First-principles data

## WMo₂S₄Se₂ (No. 156), bromine substituting for selenium (next to 3 Mo), 1 in 8
rev-vdW-DF2 results
lattice parameter a: 3.210 angstrom
c: 18.90 angstrom
average nearest-neighbor distance at the 3-coordinate dopant site: 2.632 angstrom
atomic volume change ΔΩ/Ω_0: 0.203 %

## SnSiO₄ (No. 7), (0 1 0) facet, 10.7 Å film
r2SCAN results
ionisation energy: 8.35 eV